Simulation summary

gas-phase reaction ZnH(iPr) → ZnH2 + propene by PBE0-D3(BJ) → modulus of the imaginary harmonic frequency of the transition structure 889 1/cm, RTS(C-H) for bond breaking 1.648 angstrom, RTS(Zn-C) for bond breaking 2.088 angstrom, RTS(Zn-H) for bond formation 1.665 angstrom
an O vacancy with added 2 H near the interface of amorphous Al2O3 on amorphous InGaZnO4, 1.5 Å into the amorphous InGaZnO4 from interface 1 by r2SCAN meta-GGA (remark: one site in one model; one charge is only metastable; the glass itself may hold the carrier; the passivant doesn't stay bonded at the defect; includes a wider rearrangement of the stack; the same calculation in HSE06 missed its lab check) → (+4/+2) charge transition level above the a-InGaZnO4 VBM 1.55 eV
N on O's site in amorphous In-Ga-Zn oxide (In:Ga:Zn = 1:4:1), at an O site originally bonded to Zn at 1.96 Å, Zn at 1.98 Å, Ga at 2.02 Å, In at 2.17 Å by HISS (remark: a learned potential made the glass; not checked against measurements, and a related check on crystals missed; a single hole may be bound too weakly; one site in one model; includes a lasting rearrangement of the glass) → (+1/0) CTL below the CBM 1.14 eV, (+1/0) CTL above the VBM 2.79 eV
amorphous Si3N4 with 4.3×10¹⁴ cm⁻² NH2 and 4.3×10¹⁴ cm⁻² NH, MoO2Cl2 adsorbed on a full inhibitor layer of phenol (bound by phenol → C6H5O* + H*; 1.7 per nm²), 1.16 nm² slab cell, gas phase at 10 Pa by transition-state theory on r2SCAN+rVV10 (remark: not checked against measurements; one patch of a glass that a learned potential made; the slab has a lower form; with estimated vibrations) → base-10 logarithm of the equilibrium fractional coverage of the intact adsorbate at 400 °C, without reactions -3.1
adlayer of TiCp on N/Ti-terminated TiN(100), in-plane cell area 1.07 nm² by r2SCAN+rVV10//rev-vdW-DF2 (remark: not checked against measurements) → average formation energy per adsorbate at a coverage of 0.9 nm⁻², relative to bulk Ti and gas-phase CH4 and H2 5.63 eV, average formation energy per adsorbate at a coverage of 5.6 nm⁻², relative to bulk Ti and gas-phase CH4 and H2 5.70 eV
rutile TiO2, point defect Fe_Ti, charge 0, spin 2, about D2h symmetry, nucleus: Ti with 6 O at 1.93 to 1.99 Å, 2.9 Å from the atom with the most spin, mean of 2 alike by HSE06 hybrid DFT → atomic spin population (Voronoi partitioning) 0.011 electrons, s-orbital spin population in the atom's PAW sphere 0.002 electrons, integrated p spin density inside the atomic PAW sphere 0.001 electrons, atomic d spin population ρd (PAW sphere) 0.009 electrons
amorphous InGaZnO_x (In/Ga/Zn molar ratio 2/1/2), metal with a share of the trapped electrons at an O vacancy holding one H (charge -1; with two electrons trapped on metals) by r2SCAN meta-GGA (remark: such values missed their lab check, which had only other elements; a learned potential made the glass; some sites may ionize in a larger cell; some sites aren't minima in HSE06; some sites include a lasting rearrangement of the glass; most sites are probably less stable than at charge +1) → ¹¹⁵In C_Q magnitude (mean of 10 In sites) 250 MHz, ¹¹⁵In quadrupole coupling e²qQ/h (C_Q), smallest magnitude among 10 sites occupied by In 161 MHz, maximum magnitude of the ¹¹⁵In quadrupolar coupling constant C_Q over 10 In sites 395 MHz, 1σ scatter of absolute ¹¹⁵In C_Q values over 10 sites occupied by In 75 MHz
gas-phase reaction SiH3OCH(CH3)2 → CH3C(CH3)O + SiH4 by CCSD(T)//PBE0-D3(BJ) (remark: the same calculation in ωB97M-V missed its lab check on main-group barriers) → ΔH‡ at 298 K for one step 287.0 kJ mol⁻¹
wurtzite ZnO(0001) with a bridging hydroxyl coverage of 5.6 OH/nm², reaction O-H* + Hf(NEtMe)4 → O-Hf(NEtMe)3* + HNEtMe (first ligand exchange), A = 1.08 nm² per surface cell by r2SCAN+rVV10 (remark: crowded by its periodic images; other bonds change too; the polar slab has an unscreened field) → transition-state interatomic distance of the H–N bond made in the reaction 1.40 angstrom, transition-state interatomic distance of the Hf–O bond made in the reaction 2.09 angstrom, R(O-H) in the transition-state geometry, bond broken 1.15 angstrom, R(Hf-N) in the transition-state geometry, bond broken 2.31 angstrom, lower bound on the imaginary frequency of the transition state 884 1/cm
unsaturated bond on a Ga atom bonded to three N atoms, close to the interface of Si3N4 on the polar faces of Al0.25Ga0.75N, 0.6 Å into the Al0.25Ga0.75N from interface 1, the metal face, (0001), of Al0.25Ga0.75N against Si3N4, total charge 0, reaction: Ga• + H2 → Ga-H + H by RPBE (remark: one path at one site in one model; the released atom ends up bonded, not free; an end point may not be fully relaxed; more than one step, with one saddle converged; the path dips below its start; not checked against measurements) → energy barrier from the initial state to the transition state 0.34 eV
bulk GaN (P63mc) in which germanium occupies 6.25% of the nitrogen positions (impurity density 2.7×10²¹ cm⁻³), non-SOC calculation, ordered array of neutral impurities, host at its undoped r2SCAN lattice constants by HSE06 on r2SCAN geometries (remark: not checked against measurements; the valence band edge is ill-defined) → calculated mean energy of the third-lowest majority-spin impurity band in the gap (above the valence band edge) 1.51 eV, calculated bottom of the third-lowest majority-spin impurity band in the gap (above the valence band edge) 0.82 eV, calculated top of the third-lowest majority-spin impurity band in the gap (above the valence band edge) 2.07 eV, filling of the third-lowest majority-spin impurity band in the gap 94 %, share on Ge of the third-lowest majority-spin impurity band in the gap 33 %, share on Ge's neighbors of the third-lowest majority-spin impurity band in the gap 28 %
amorphous form of Ga2O3, Ga atom (bonded to 5 O; to 6 O without the defect; 2.58 Å from the defect) at an O vacancy (charge +2; the missing O was bonded to 4 Ga; nearest metals Ga at 1.9 Å, Ga at 2.1 Å, Ga at 2.4 Å, Ga at 2.6 Å and Ga at 3.1 Å) by HSE06 on r2SCAN geometries (remark: such values missed their lab check; a learned potential made the glass) → gallium-71 quadrupolar coupling C_Q 17.2 MHz
SiH3CH3* → CH3* + SiH3* on Ru(0001) by harmonic transition-state theory on rev-vdW-DF2 (remark: this method missed its lab check on barriers; it probably has a faster way to split; only an estimate, as no saddle converged; a reactant or product has no intact minimum) → log10 of the reverse rate constant in s⁻¹ at 300 °C, per site at unit coverages 5.1
second transition state in the aqueous cleavage of the Si-O bond of SiH3-OH by HF, 3 further explicit waters, etchant at 1 mol/L, associative path; at this point: 2 H transfers by B3LYP-D4/C-PCM → Si–O distance to the leaving group 1.875 angstrom, abs(ν_imag) 284 1/cm
amorphous InGaZnO4 of low density (5.53 g/cm³), O atom (bonded to 1 In, 1 Ga and 1 Zn at 1.84 to 2.06 Å), defect-free, quenched sample 1 by HSE06 on r2SCAN geometries (remark: such values missed their lab check; a learned potential made the glass; the sign means little, as η is near 1) → C_Q(¹⁷O) -5.25 MHz
the reaction Al(CH3)2I* → Al(CH3)2* + I* on Cu(111) by r2SCAN+rVV10//rev-vdW-DF2 (remark: this method puts whole depositions too far uphill) → reaction energy with each species adsorbed separately 0.09 eV
first transition state in the aqueous cleavage of the Si-Si bond of Si(OSiH3)(SiH3)(OH)-SiH3 (a cluster model of silicon with oxygen) by HF2⁻, 3 further explicit waters, etchant at 1 mol/L, associative path; at this point: Si-F forms and 2 H transfers by ωB97M-V/SMD//B3LYP-D4 → Wiberg bond order (WBO) of the silicon–silicon bond to the leaving group 0.93, IAO atomic charge at the Si centre 1.08 e, IAO charge on the leaving Si 0.34 e, Wiberg bond index (WBI) for the incipient Si–F bond 0.22
amorphous InGaZnO_x (In/Ga/Zn molar ratio 3/1/2), Zn atom (bonded to 4 O; 2.45 Å from the defect) at interstitial H (charge -1; as a hydroxyl; nearest metals Zn at 2.3 Å, Zn at 2.5 Å, In at 2.8 Å, In at 2.8 Å and Zn at 2.9 Å) by r2SCAN meta-GGA (remark: not checked against measurements; a learned potential made the glass; it may ionize in a larger cell; metals trap two of the electrons, and in HSE06 such forms are almost never as stable as charge +1; without the cell's charged background, about 0.2 eV higher per unit of positive charge; with the core hole its sign may differ) → initial-state zinc 1s core-electron binding energy minus its mean value in the film without defects 0.11 eV, initial-state Zn 1s core-level binding energy shift relative to the same atom in the defect-free structure -0.31 eV
diamond cubic Si in Fd-3m, No. 227, point defect Mn_Si, charge -2, spin 5/2, about Td symmetry, nucleus: Si with 4 Si at 2.35 to 2.36 Å, 7.71 Å from the atom with the most spin, mean of 12 alike by HSE06 hybrid DFT → atomic spin population (Voronoi partitioning) 0.003 electrons, integrated p spin density inside the atomic PAW sphere 0.001 electrons
alpha-Al2O3 in R-3c, Cu on Al's site by G0W0@r2SCAN + r2SCAN relaxation energies (remark: less sure for a partly filled d or f shell; the carriers may be the host's own; a charge may not be stable; the host's gap may be too narrow; a doubtful quasiparticle; not converged with the cell's size; not checked against measurements) → (+2/+1) CTL above the VBM 0.80 eV
bare NiO(100) surface, reaction Ni* + TiF4(g) → [1 Ti in Ni's place, with 2 F adsorbed]* + NiF2(g) at a top Ni atom (originally bonded to 5 O), surface area of 1.38 nm² per cell by RPBE//r2SCAN+rVV10 (remark: not checked against measurements) → calculated reaction energy of the conversion reaction 1.89 eV
tricarbonyl(1,3-cyclohexadiene)ruthenium adsorbed on amorphous SiO2 with 2.1 OSiMe3 and 2.1 OH per nm², coverage 0.69 per nm², intact by r2SCAN+rVV10 (remark: one small patch, and a learned potential made the glass; the surface is metastable, as it has a lower form) → surface preparation energy (distortion to the adsorption geometry) 0.05 eV, ΔE_def of the adsorbate 0.02 eV, adsorbate-slab interaction energy, excluding deformation energies -0.85 eV, ΔEc,nl on adsorption (nonlocal dispersion term) -0.56 eV
gallium and phosphorus co-doped HfO2, monoclinic P21/c polymorph, 9.38% and 9.38% of cation sites respectively, fully relaxed, single Hf26Ga3P3O64 SQS by HSE06 hybrid DFT (remark: not checked against measurements) → shortest cell edge in the pseudocubic setting 5.079 angstrom, intermediate edge length of the pseudocubic cell 5.197 angstrom, longest pseudocubic lattice constant 5.356 angstrom
Si-terminated C49-TiSi2(021) slab (cell edges a < c < b) with adsorbed TiCl3 by detailed balance with unit sticking on RPBE//rev-vdW-DF2 (remark: the same calculation in rev-vdW-DF2 missed its lab check on binding energies; the surface itself rearranges) → log10 k_des (s⁻¹) at 200 °C 9.5, log10 k_des (s⁻¹) at 300 °C 11.0, log10 k_des (s⁻¹) at 400 °C 12.0